Calculated properties

Within r2SCAN, migration of C interstitials along the (011) twin boundary in TiSi2 with the C54 structure (taking a as the shortest and c as the longest cell axis) (remark: not checked against measurements) is found to have a defect segregation energy, E_seg, from the TiSi2 bulk to the boundary (negative for attraction) of -0.14 eV.